{"formula": "TiAg6Al5", "sg": "Cmmm", "case": "+1.5% biaxial strain in the (001) plane, other dimensions held", "xc": "PBEsol", "density of states within about 0.4 eV of the Fermi level [states/eV per atom]": 0.452, "energy relative to the unstrained cell [meV/atom]": 4.786, "mean in-plane stress, positive in tension [GPa]": 3.034}